First-principles data

Task: estimate the GGA-PBEsol result for CoNiAl (No. 107) (remark: doubtful: it includes the strain energy of another functional's geometry).
Answer: energy of formation -0.30 eV per atom

Q: What does PET-MAD-S 1.6 (machine-learned potential) give for Tl$_{3}$SbTe$_{3}$ (No. 160)?
A: The energy of formation is -0.30 eV per atom.